Relaxed structures from a DFT study of Mn on In's site at the P core of the 30° Shockley partial in InP (F-43m)

They can include metastable forms and reference structures, such as a clean host or a free molecule. Learned potentials proposed many of the starting structures, and made any amorphous part.

The defect in the dipole's cell (In287MnP288, charge -1, net moment 5 μB), relaxed in r2SCAN:
576
Lattice="22.3452 -20.4671 0.9988 21.172 20.4671 -0.9253 0 0 16.707" pbc="T T T"
P 13.006 9.791 -0.408
In 27.548 7.22 -0.255
P 27.514 9.776 -0.255
In 15.434 10.629 -0.276
In 29.909 10.648 -0.338
P 17.891 6.383 -0.229
P 25.142 6.373 -0.196
In 20.308 7.223 -0.193
P 20.284 9.78 -0.207
In 22.697 10.628 -0.202
P 15.468 13.193 -0.249
P 22.702 13.184 -0.161
In 17.893 14.041 -0.171
In 25.109 14.038 -0.195
In 25.213 3.817 -0.136
P 17.969 16.6 -0.076
P 25.138 16.592 -0.112
In 20.393 17.469 -0.054
In 15.805 0.418 0.034
In 22.931 0.412 0.023
P 18.288 -3.83 0.211
In 27.995 -2.98 0.234
In 13.542 -2.971 0.309
P 13.466 -0.431 0.252
P 30.529 -7.228 0.391
P 32.976 -3.74 0.368
In 11.179 -6.549 0.492
In 32.95 -6.321 0.483
P 11.234 -4.04 0.508
P 8.74 -7.28 0.624
In 6.358 -2.999 0.744
In 35.418 -2.928 0.849
P 6.405 -0.441 0.878
In 4.076 0.469 0.999
P 42.966 -0.439 1.102
In 40.572 0.424 1.17
P 4.413 3.005 1.246
P 35.622 -0.395 1.282
In 6.874 3.821 1.31
P 6.927 6.384 1.422
In 35.926 3.888 1.519
P 35.969 6.439 1.56
In 9.368 7.202 1.616
P 10.077 -0.587 1.651
P 11.871 2.829 1.691
P 33.521 3.127 1.69
In 31.145 7.289 1.704
P 31.13 9.834 1.733
In 11.796 10.672 1.662
In 14.24 3.791 1.83
P 14.238 6.365 1.758
P 28.761 6.386 1.828
In 16.656 7.216 1.848
P 16.652 9.779 1.822
In 26.313 10.63 1.84
In 28.824 3.825 1.887
P 21.522 6.375 1.902
In 23.933 7.222 1.893
P 23.905 9.779 1.883
In 19.071 10.628 1.88
P 19.094 13.188 1.92
P 26.311 13.185 1.878
In 21.508 14.043 1.937
P 31.265 -0.452 1.978
P 19.176 2.974 1.951
P 26.425 2.969 1.956
In 21.586 3.818 1.967
P 21.571 16.602 2.031
In 23.985 17.469 2.002
P 24.171 -0.442 2.109
In 19.325 0.422 2.135
In 26.57 0.414 2.07
P 16.93 -0.424 2.187
Mn 12.239 0.433 2.171
P 19.532 -17.482 2.299
In 21.94 -16.62 2.251
P 22.007 -14.061 2.337
In 24.425 -13.212 2.342
In 21.992 -6.391 2.341
P 21.925 -3.837 2.264
In 17.086 -2.973 2.303
In 24.337 -2.993 2.27
In 33.511 0.66 2.332
In 17.2 -13.19 2.399
P 24.446 -10.652 2.373
P 17.201 -10.637 2.429
In 19.609 -9.791 2.378
In 26.868 -9.809 2.417
P 19.581 -7.236 2.361
P 26.857 -7.248 2.385
P 14.696 -3.837 2.417
P 29.232 -3.838 2.356
In 31.652 -2.95 2.393
In 14.747 -6.386 2.452
In 29.279 -6.396 2.459
In 9.975 -3.041 2.478
P 31.728 -10.685 2.56
In 12.374 -9.813 2.57
P 12.356 -7.267 2.614
P 34.164 -7.218 2.599
In 7.54 -6.423 2.72
In 36.599 -6.4 2.827
P 7.576 -3.875 2.779
In 7.896 0.402 2.786
P 36.661 -3.84 2.92
In 39.108 -3.009 3.019
P 2.981 -0.439 3.103
P 39.373 -0.459 3.239
In 0.594 0.435 3.163
In 36.983 0.375 3.352
P 8.144 2.917 3.377
P 37.1 2.96 3.571
In 10.619 3.699 3.702
P 10.587 6.297 3.723
In 34.773 7.27 3.666
In 32.378 3.986 3.806
P 32.344 6.514 3.796
In 12.998 7.206 3.824
P 13.006 9.784 3.769
In 29.925 10.662 3.833
P 17.882 6.367 3.947
In 27.554 7.236 3.917
P 27.524 9.792 3.919
In 15.43 10.633 3.899
P 15.457 13.198 3.928
P 15.507 2.96 3.953
P 30.034 2.968 3.964
In 17.927 3.805 4.02
In 25.213 3.821 4.036
P 25.15 6.378 3.978
In 20.299 7.217 3.984
P 20.286 9.777 3.969
In 22.699 10.632 3.974
P 22.718 13.192 4.014
In 17.882 14.04 4.01
In 25.129 14.054 3.979
In 30.12 0.388 4.104
P 22.811 2.969 4.062
P 17.947 16.599 4.114
P 25.199 16.615 4.062
In 20.369 17.464 4.127
P 27.73 -0.452 4.196
P 20.575 -0.437 4.206
In 15.588 0.404 4.225
In 22.967 0.417 4.188
P 23.135 -17.473 4.338
In 25.558 -16.614 4.342
In 20.711 -2.988 4.347
P 13.156 -0.431 4.302
In 18.319 -16.628 4.397
P 25.632 -14.056 4.435
In 20.797 -13.208 4.431
P 23.206 -7.243 4.437
P 18.312 -3.839 4.382
P 25.562 -3.847 4.378
In 27.981 -2.995 4.418
P 18.389 -14.064 4.475
In 28.061 -13.214 4.5
P 20.812 -10.648 4.464
P 28.093 -10.649 4.517
In 16 -9.794 4.529
In 23.227 -9.8 4.458
P 15.971 -7.245 4.521
In 18.373 -6.39 4.452
In 25.626 -6.403 4.462
P 32.991 -3.729 4.542
In 13.475 -2.945 4.49
P 13.601 -10.655 4.625
In 30.522 -9.798 4.628
P 30.534 -7.222 4.567
In 11.114 -6.344 4.673
In 32.954 -6.313 4.658
P 11.059 -3.762 4.688
P 8.734 -7.255 4.799
In 6.446 -2.992 4.905
In 35.459 -2.968 5.02
P 6.755 -0.434 4.985
In 4.313 0.427 5.133
In 33.592 0.653 5.131
P 42.887 -0.443 5.292
In 40.498 0.428 5.373
P 4.453 2.983 5.412
P 35.84 -0.469 5.484
In 6.899 3.808 5.455
P 6.937 6.375 5.583
In 35.953 3.894 5.678
P 35.977 6.443 5.742
In 9.372 7.197 5.778
In 11.796 10.671 5.836
P 11.84 2.874 5.916
P 33.565 3.104 5.863
P 14.227 6.356 5.939
In 31.138 7.299 5.902
P 31.127 9.841 5.914
In 14.264 3.785 6.019
In 28.812 3.831 6.031
P 28.756 6.391 6
In 16.652 7.211 6.021
P 16.649 9.775 5.995
In 26.31 10.622 6.016
P 19.181 2.973 6.12
P 26.415 2.969 6.129
In 21.592 3.817 6.14
P 21.524 6.374 6.076
In 23.934 7.219 6.066
P 23.902 9.775 6.059
In 19.07 10.624 6.054
P 19.097 13.184 6.091
P 26.301 13.176 6.06
In 21.511 14.044 6.107
P 31.468 -0.382 6.18
P 21.579 16.603 6.194
In 23.991 17.479 6.158
P 16.952 -0.435 6.268
P 24.145 -0.446 6.3
In 19.344 0.421 6.264
In 26.535 0.415 6.27
In 21.926 -16.616 6.43
P 21.922 -3.839 6.45
P 19.515 -17.48 6.477
P 22.002 -14.057 6.514
In 24.417 -13.201 6.519
P 24.446 -10.642 6.549
P 19.579 -7.236 6.545
In 21.99 -6.393 6.522
P 14.706 -3.858 6.54
P 29.259 -3.815 6.529
In 17.093 -2.982 6.458
In 24.333 -2.996 6.452
In 12.144 0.374 6.528
In 17.206 -13.187 6.577
P 17.202 -10.634 6.614
In 19.61 -9.791 6.559
In 26.87 -9.799 6.596
P 26.866 -7.237 6.562
In 14.756 -6.407 6.61
In 29.291 -6.379 6.635
In 31.682 -2.907 6.568
P 31.73 -10.69 6.733
In 12.374 -9.82 6.704
P 12.357 -7.274 6.699
P 34.162 -7.219 6.775
In 7.53 -6.446 6.907
In 9.935 -3.095 6.915
In 36.596 -6.403 7.016
P 7.533 -3.901 7
P 36.649 -3.844 7.127
In 39.088 -2.994 7.208
P 3.014 -0.425 7.186
In 7.698 0.438 7.225
In 0.618 0.435 7.278
P 39.314 -0.442 7.463
In 36.921 0.452 7.605
P 8.095 2.961 7.579
P 9.952 -0.624 7.742
P 37.1 3.008 7.762
In 34.761 7.283 7.842
In 10.571 3.733 7.931
P 10.576 6.317 7.904
P 13.006 9.788 7.946
In 32.364 3.904 7.954
P 32.352 6.458 7.962
In 12.996 7.212 8.005
In 29.908 10.645 8.014
P 15.551 2.972 8.136
P 29.998 3 8.128
P 17.892 6.386 8.123
In 27.547 7.219 8.098
P 20.285 9.781 8.146
P 27.513 9.775 8.098
In 15.434 10.628 8.076
P 15.468 13.192 8.104
In 30.176 0.452 8.211
P 22.807 2.966 8.241
In 17.96 3.831 8.193
In 25.213 3.816 8.217
P 25.141 6.372 8.157
In 20.31 7.224 8.16
In 22.698 10.628 8.151
P 22.701 13.184 8.192
In 17.892 14.041 8.182
In 25.108 14.037 8.157
P 25.135 16.592 8.241
P 27.782 -0.435 8.342
P 17.969 16.599 8.277
In 20.393 17.469 8.299
P 20.528 -0.432 8.39
In 15.857 0.435 8.384
In 22.932 0.412 8.374
P 23.142 -17.475 8.502
In 25.568 -16.617 8.498
In 20.696 -2.983 8.525
P 13.521 -0.479 8.507
In 18.33 -16.618 8.583
P 25.634 -14.058 8.6
In 20.801 -13.205 8.611
P 20.818 -10.646 8.642
In 23.232 -9.798 8.637
P 23.214 -7.24 8.613
In 18.36 -6.387 8.631
In 25.632 -6.395 8.638
P 18.291 -3.831 8.562
P 25.575 -3.838 8.552
In 27.995 -2.98 8.587
P 18.393 -14.058 8.655
In 28.066 -13.226 8.665
P 28.093 -10.658 8.691
In 15.984 -9.791 8.708
P 15.953 -7.237 8.706
P 30.53 -7.229 8.744
P 32.976 -3.741 8.722
In 13.553 -3.031 8.654
P 13.573 -10.628 8.802
In 30.52 -9.805 8.802
In 11.179 -6.563 8.841
In 32.95 -6.322 8.836
P 11.229 -4.049 8.852
P 8.738 -7.282 8.976
In 6.354 -3.004 9.093
In 35.418 -2.928 9.203
P 6.402 -0.441 9.224
In 4.069 0.468 9.347
P 42.967 -0.439 9.454
In 40.572 0.424 9.523
P 35.622 -0.396 9.635
P 4.412 3.004 9.6
In 6.869 3.829 9.658
P 6.924 6.388 9.774
In 35.926 3.888 9.873
P 35.969 6.439 9.914
P 9.982 -0.638 9.987
P 33.521 3.127 10.044
In 9.365 7.201 9.967
In 11.796 10.671 10.015
P 11.891 2.921 10.073
P 14.243 6.381 10.114
In 31.145 7.288 10.058
P 31.13 9.834 10.086
In 14.302 3.82 10.194
In 28.824 3.825 10.241
P 28.761 6.386 10.181
In 16.666 7.225 10.202
In 23.934 7.222 10.246
P 16.654 9.785 10.176
P 23.904 9.779 10.237
In 19.074 10.631 10.234
In 26.312 10.627 10.194
P 26.307 13.183 10.231
P 31.265 -0.452 10.332
P 19.18 2.975 10.304
P 26.425 2.969 10.309
In 21.591 3.819 10.32
P 21.523 6.376 10.256
P 19.094 13.19 10.274
In 21.509 14.044 10.29
In 26.57 0.414 10.423
P 21.57 16.603 10.384
In 23.983 17.47 10.356
P 16.945 -0.426 10.54
P 24.17 -0.442 10.461
In 12.25 0.41 10.511
In 19.342 0.425 10.488
In 21.94 -16.62 10.604
P 21.926 -3.836 10.618
In 24.338 -2.993 10.624
P 19.532 -17.482 10.652
P 22.007 -14.061 10.69
In 24.424 -13.211 10.695
P 24.445 -10.651 10.726
In 19.609 -9.792 10.732
P 19.581 -7.237 10.714
P 26.856 -7.248 10.738
In 21.992 -6.391 10.694
P 29.232 -3.838 10.709
In 17.098 -2.978 10.656
In 31.652 -2.95 10.747
In 33.511 0.66 10.686
In 17.2 -13.191 10.754
P 17.2 -10.637 10.784
In 26.867 -9.808 10.77
In 14.751 -6.399 10.808
In 29.279 -6.395 10.812
P 14.706 -3.845 10.774
In 9.97 -3.1 10.837
P 31.728 -10.687 10.913
In 12.375 -9.815 10.924
P 12.356 -7.267 10.968
P 34.164 -7.219 10.952
In 7.536 -6.433 11.073
P 7.563 -3.883 11.133
In 36.599 -6.4 11.181
In 7.834 0.428 11.158
P 36.661 -3.84 11.273
In 39.108 -3.009 11.372
P 2.981 -0.438 11.456
In 0.593 0.435 11.516
P 39.373 -0.459 11.592
In 36.983 0.375 11.705
P 8.14 2.93 11.733
P 37.1 2.96 11.925
In 34.773 7.271 12.02
In 10.602 3.719 12.111
P 10.585 6.308 12.08
P 32.344 6.515 12.15
P 13.006 9.786 12.124
In 32.378 3.986 12.16
In 13.001 7.21 12.187
In 29.926 10.661 12.187
P 15.523 2.97 12.322
P 30.034 2.968 12.317
P 17.886 6.373 12.303
P 25.15 6.379 12.332
In 20.304 7.22 12.339
In 27.555 7.237 12.271
P 20.287 9.779 12.323
P 27.525 9.793 12.273
In 15.431 10.635 12.255
In 22.701 10.633 12.329
P 15.457 13.2 12.282
In 25.128 14.053 12.334
P 22.812 2.97 12.416
In 17.947 3.813 12.379
In 25.214 3.822 12.39
P 22.718 13.193 12.368
In 17.882 14.041 12.364
P 25.196 16.615 12.416
P 27.729 -0.452 12.549
In 22.97 0.417 12.543
In 30.12 0.388 12.458
P 17.947 16.599 12.467
In 20.369 17.464 12.481
P 20.578 -0.437 12.564
In 15.653 0.422 12.593
P 23.134 -17.474 12.691
In 25.557 -16.613 12.695
P 18.315 -3.84 12.738
P 25.562 -3.846 12.732
In 20.715 -2.988 12.702
P 13.216 -0.424 12.744
In 18.319 -16.628 12.75
P 18.389 -14.065 12.829
P 25.63 -14.055 12.788
In 20.798 -13.208 12.785
P 20.812 -10.648 12.818
In 23.227 -9.8 12.811
P 23.207 -7.243 12.791
In 18.374 -6.392 12.806
In 25.627 -6.402 12.816
In 13.477 -2.972 12.843
In 27.982 -2.994 12.772
In 28.057 -13.211 12.854
P 28.092 -10.647 12.87
In 16 -9.793 12.885
P 15.972 -7.243 12.882
P 30.533 -7.221 12.919
P 32.991 -3.728 12.895
P 13.601 -10.654 12.98
In 30.521 -9.796 12.98
In 11.116 -6.349 13.031
In 32.954 -6.313 13.011
P 11.058 -3.762 13.052
P 8.735 -7.254 13.153
In 6.442 -2.995 13.265
In 35.459 -2.968 13.373
P 6.745 -0.437 13.354
In 4.303 0.428 13.493
In 33.592 0.653 13.484
P 42.887 -0.443 13.646
In 40.498 0.428 13.726
P 35.84 -0.469 13.837
P 4.45 2.984 13.766
In 6.893 3.813 13.823
P 6.935 6.379 13.937
In 35.953 3.894 14.031
P 35.977 6.444 14.096
In 9.368 7.208 14.137
P 33.565 3.104 14.217
In 11.796 10.674 14.192
P 11.838 2.884 14.288
P 14.228 6.358 14.297
In 31.139 7.3 14.256
P 16.649 9.776 14.349
P 31.128 9.842 14.268
In 14.267 3.787 14.39
In 28.812 3.831 14.384
P 21.525 6.375 14.431
P 28.756 6.391 14.354
In 16.653 7.212 14.379
In 23.936 7.219 14.42
P 23.903 9.776 14.413
In 19.07 10.625 14.409
In 26.311 10.622 14.371
P 19.097 13.185 14.445
P 26.301 13.175 14.414
P 31.468 -0.382 14.533
P 19.185 2.975 14.481
P 26.416 2.97 14.484
In 21.595 3.818 14.497
In 21.512 14.044 14.462
P 21.579 16.603 14.548
In 23.991 17.479 14.514
P 16.959 -0.435 14.641
In 19.35 0.424 14.626
In 26.536 0.415 14.624
P 24.146 -0.445 14.656
P 19.514 -17.48 14.83
In 21.925 -16.616 14.784
P 21.922 -3.838 14.805
In 17.092 -2.985 14.812
In 24.334 -2.995 14.806
P 22.002 -14.057 14.868
In 17.207 -13.187 14.93
In 24.418 -13.2 14.874
P 24.447 -10.642 14.902
In 19.61 -9.79 14.913
P 19.579 -7.236 14.9
P 26.866 -7.237 14.915
In 21.99 -6.393 14.876
P 14.7 -3.844 14.907
P 29.259 -3.815 14.882
In 31.682 -2.907 14.922
P 17.202 -10.634 14.969
In 26.871 -9.799 14.951
In 14.754 -6.395 14.968
In 29.291 -6.378 14.989
In 12.12 0.403 14.975
P 31.729 -10.682 15.085
In 12.375 -9.817 15.06
P 12.358 -7.271 15.059
P 34.162 -7.217 15.129
In 7.53 -6.446 15.263
In 9.932 -3.087 15.288
In 36.596 -6.402 15.37
P 7.533 -3.903 15.355
P 36.649 -3.844 15.48
P 3.012 -0.426 15.546
In 39.089 -2.994 15.562
In 0.617 0.436 15.633
In 7.699 0.447 15.592
P 39.314 -0.442 15.816
P 8.104 2.97 15.933
In 36.921 0.452 15.959
P 9.938 -0.624 16.114
P 37.1 3.008 16.116
In 34.761 7.284 16.196
In 10.586 3.746 16.328
In 32.364 3.904 16.307
P 10.573 6.33 16.253
P 32.352 6.458 16.316
In 12.995 7.214 16.365
P 15.546 2.966 16.495
P 29.998 3 16.482
In 30.176 0.452 16.564
P 22.808 2.967 16.597
In 17.95 3.827 16.55
P 20.528 -0.432 16.75
P 27.782 -0.435 16.696
P 23.141 -17.474 16.856
In 18.331 -16.618 16.937
In 25.566 -16.616 16.854
P 25.575 -3.838 16.907
In 20.693 -2.983 16.879
P 18.394 -14.058 17.009
P 25.635 -14.057 16.954
In 20.801 -13.205 16.965
In 28.067 -13.226 17.024
P 28.093 -10.658 17.045
P 20.819 -10.646 16.996
In 23.232 -9.798 16.991
P 23.214 -7.24 16.967
In 18.358 -6.384 16.985
In 25.633 -6.395 16.992
In 15.983 -9.788 17.061
P 15.951 -7.234 17.06
P 13.574 -10.627 17.156
In 30.52 -9.803 17.157
